First-principles data

According to rev-vdW-DF2, CH2CCH* → CH2C* + CH* on Al-terminated θ-CuAl2(001) has a r‡(C–C), breaking bond of 2.25 angstrom, a magnitude of the TS imaginary frequency with the slab atoms held fixed of 383 cm⁻¹, a net charge on the adsorbate at the saddle point (Bader partitioning) of -2.74 e and a ZPE(TS) − ZPE(reactant state) of -0.10 eV.
At the r²SCAN level, a Zn atom (bonded to 5 O; 2.91 Å from the defect) at an O vacancy (charge 0; the missing O was bonded to 2 In, 1 Ga and 1 Zn; nearest metals Ga at 1.7 Å, In at 2.1 Å, In at 2.4 Å, Zn at 2.7 Å and Zn at 2.9 Å) in amorphous In-Ga-Zn oxide (In:Ga:Zn = 2:1:3) (remark: not checked against measurements; a learned potential made the glass; it may ionize in a larger cell; with the core hole its sign may differ) shows a Zn 1s binding energy shift without final-state effects, relative to the Zn average in the defect-free film of -0.18 eV and a ΔE_B(Zn 1s, initial state) with respect to the same site in the defect-free cell of 0.12 eV.
According to r2SCAN-D4//PBE0-D3(BJ), the gas-phase reaction Si(CH3)3(OC(CH3)(CHC(CH3)(O))) → Si(CH3)3(OC(CH2)(CHC(CH3)(O))) + H (remark: not checked against measurements) has a molar enthalpy of reaction at 298 K of 353.2 kJ mol⁻¹.
At the r2SCAN-D4//ωB97X-D3(BJ) level, the gas-phase dissociative electron attachment e⁻ + tBuI → CH3CICH3⁻ + CH3 (parent molecule: tert-butyl iodide) (remark: not checked against measurements) shows a minimum energy thermochemically required for the reaction at 0 K of 2.58 eV.
At the r2SCAN ΔSCF on r2SCAN+rVV10 geometries level, a C atom (in C2H6AlO; bonded to 3 H and C) of the adsorbed product of the step O-AlEt2* + H2O → O-AlEt(OH)* + C2H6 (earlier: AlEt3 monomer binds at O-H and loses Et as C2H6) on hydroxylated α-Al2O3(0001) (15.3 bridging OH/nm²) (coverage 0.73 per nm²) (remark: its lab check passed, but had no case like this; the product may have lower forms) shows a C 1s binding energy (referenced to the vacuum level of the adsorbate-free surface, calibrated to one measured line) of 288.93 eV.
At the RPBE level, the Σ3 (11 11 -4)/(1 1 16)[1-10] asymmetric tilt grain boundary in bcc Mo (remark: the same calculation in r2SCAN missed its lab check) shows a grain-boundary energy, γ_GB of 1.332 J m-2.
According to HSE06 (relaxed in HSE06), O interstitial in low-density amorphous InGaZnO4 (5.24 g/cm³) (at a site where it rests at charge 0 as a peroxide ion, with O bonded to Ga at 1.91 Å, Ga at 1.95 Å, and O bonded to In at 2.17 Å, Fermi level at the conduction band minimum, against ½O2) (remark: a learned potential made the glass; not checked against measurements, and a related check on crystals missed; one site in one model; a lower form of another sort isn't counted) has an E_f (q = -1) of 0.51 eV.
At the B2GP-PLYP-D3(BJ)//ωB97X-D3(BJ) level, the gas-phase dissociative ionization e⁻ + CF3CH=CHF → CF3CHCH⁺ + F + 2 e⁻ (parent molecule: (E)-1,3,3,3-tetrafluoropropene) (remark: this method's mean absolute error is over its lab check's limit) shows a minimum energy thermochemically required for the reaction at 0 K of 14.54 eV.
According to PBE0-D3(BJ)//ωB97X-D3(BJ), the gas-phase electron-impact dissociative ionization PCl + e⁻ → P⁺ + Cl + 2e⁻ (remark: not checked against measurements) has a minimum energy thermochemically required for the reaction at 0 K of 13.99 eV.
According to optB88-vdW//PBE0-D3(BJ), the gas-phase reaction Rh(EtCp)(cod) → RhH(cod) + cyclo[C(CHCH3)CHCHCHCH] (cod: 1,5-cyclooctadiene) (remark: the same calculation in ωB97M-V missed its lab check on main-group barriers) has an activation enthalpy ΔH‡ at 298 K, one step of 293.6 kJ mol⁻¹.
At the rev-vdW-DF2//r2SCAN+rVV10 level, Cl-exchanged Si(111):H (one H per top Si atom) with 0.9 H per nm² converted to Cl (1.15 nm² cell) (remark: r2SCAN+rVV10 missed its lab check on level shifts) shows a shift of the vacuum level from the unmodified surface, relative to the potential deep in the slab of 0.20 eV.
At the r2SCAN+rVV10//rev-vdW-DF2 level, SiH4/NiSi(111) (Ni/Si termination, Cp precoverage 1.9 nm⁻²) (1.54 nm² cell) (remark: the same calculation in rev-vdW-DF2 missed its lab check on clean surfaces; the clean surface's cell may differ in width) shows a change in adsorbate binding energy from the clean surface (positive = weakened, negative = strengthened) of 0.04 eV.
At the B2GP-PLYP-D3(BJ)//ωB97X-D3(BJ) level, the gas-phase ion-pair formation e⁻ + SiMe(SiH3) → Si(SiH3)⁺ + CH3⁻ + e⁻ (remark: not checked against measurements) shows a minimum energy thermochemically required for the reaction at 0 K of 10.62 eV.
According to RPBE on r2SCAN geometries, substitutional N on the Si site at a stacking fault on the (110) plane in molybdenum disilicide (MoSi2) in I4/mmm (with a shift of 1/4[1-11]) (remark: not checked against measurements; a lower structure may be missing) has a ΔE_seg (site adjacent to the fault plane, nearest position, negative = segregation favored) of 0.020 eV and an E_seg at the most stable site near the fault, negative for binding of -0.270 eV.
At the PBE0-D3(BJ)//ωB97X-D3(BJ) level, the gas-phase dissociation MoCpMe2 → MoCpMe + CH3 (remark: not checked against measurements; a ground state's spin is unsure) shows a bond dissociation energy (BDE) at 0 K of 2.33 eV.
According to r²SCAN, an O atom (bonded to 1 In and 2 Ga at 1.82 to 2.08 Å) in amorphous In-Ga-O with In:Ga = 1:5 (defect-free, quenched sample 1) (remark: such values missed their lab check; a learned potential made the glass) has a ¹⁷O quadrupole coupling constant (C_Q) of 4.77 MHz and an EFG asymmetry parameter η of 0.89.
At the r2SCAN-D4/SMD//B3LYP-D4 level, the aqueous cleavage of the Si-O bond of SiF3-OSi(OH)2F (a cluster model of SiO2) by water (3 further explicit waters, in pure water, associative path) (remark: this method missed its lab check; the change with temperature is unreliable) shows a base-10 logarithm of the per-bond Eyring rate (s⁻¹) in neat water at 80 °C of 9.1 and a base-10 logarithm of the per-bond Eyring rate (s⁻¹) in neat water at 160 °C of 8.1.
According to r²SCAN, wurtzite Al0.75Sc0.25N doped with Hf (6.25% of cation sites), charge-compensated by cation vacancies (2.08% of cation sites) ((0001) film at -1% biaxial strain, one quasi-random Al32Sc12Hf3N48 cell) (remark: not checked against measurements) has a lattice parameter a of 3.244 angstrom and a lattice parameter c of 4.997 angstrom.
At the r2SCAN+rVV10 level, a polar o-phase (Pca21) HfO2 (111) film with 5 layers of metal ions and vacuum on both sides (polar axis c, 1×2 cell, with 1 × (O²⁻ added on the positive face and O²⁻ taken off on the negative face) per 90 Å² cell) (remark: not checked against measurements) shows a tensile surface stress along the 7.11 Å in-plane lattice vector (compression negative) of 5.85 N/m, a surface stress component perpendicular to the 7.11 Å axis (positive in tension) of 3.36 N/m and a magnitude of the surface shear stress along the 7.11 Å cell edge of 0.58 N/m.
According to HSE, a H–N defect pair (H_i–N_i) in 4H-silicon carbide (4H polytype, charge +1, spin 1/2, about Cs symmetry) has a combined contribution of all carbon atoms to the net spin magnetisation of 0.37 electrons, a combined contribution of all hydrogen atoms to the net spin magnetisation of 0.01 electrons, a combined contribution of all nitrogen atoms to the net spin magnetisation of 0.47 electrons and a combined contribution of all silicon atoms to the net spin magnetisation of 0.16 electrons.
At the r2SCAN+rVV10 level, initially clean Ir(111) after adsorption of 5.2 N atoms per nm² (0.76 nm² cell) shows a number of back bonds broken in the simulation cell of 0.0.
According to rev-vdW-DF2, Al(CH2CHCH2)Cl2 adsorbed on the Al/Co-terminated CoAl(110) surface (remark: this method missed its lab check; some starts fell apart, so it may be short-lived) has an adsorption energy ΔE_ads (exothermic negative) of -2.99 eV and a formation energy referenced to solid Al and gas-phase CH4, HCl and H2 of -1.74 eV.
At the LAK on r2SCAN geometries level, an O atom (bonded to 3 In and 1 Zn; 3.28 Å from the defect) at an O vacancy (charge +2; the missing O was bonded to 2 In and 1 Zn; nearest metals In at 2.5 Å, In at 2.5 Å, Zn at 2.6 Å, Ga at 2.7 Å and Ga at 3.4 Å) in a-InGaZnO (In:Ga:Zn = 2:1:1) (remark: such values missed their lab check; a learned potential made the glass) shows a ¹⁷O quadrupole coupling constant (C_Q) of 2.07 MHz.
At the B2GP-PLYP-D3(BJ)//ωB97X-D3(BJ) level, the reaction SnH2(g) + e⁻ → SnH⁺(g) + H⁻(g) + e⁻ (remark: not checked against measurements) shows a minimum energy thermochemically required for the reaction at 0 K of 9.25 eV.